Calculated properties

ZnHgSeTe [P3m1], +3% biaxial strain in the (001) plane, other dimensions held; B1WC; calculated bandgap energy: 0.35 eV
FeCN2 [P-6m2]; PET-OMat-S (machine-learned potential); heat of formation: 0.19 eV per atom
In2GaF5 [I4mm], uniaxial strain ε = +1% along [110]; r²SCAN+rVV10; cell length a: 5.867 Å; unit-cell edge length c: 8.810 Å; calculated density: 4.320 g/cm3; mean nearest-neighbour (NN) spacing: 2.017 Å; minimum distance from Ga to its nearest neighbors: 1.792 Å; first-shell Ga bond distance (max.): 1.871 Å
Ge3N2O3 [Cmcm]; DFT (PBEsol); compression modulus: 185 GPa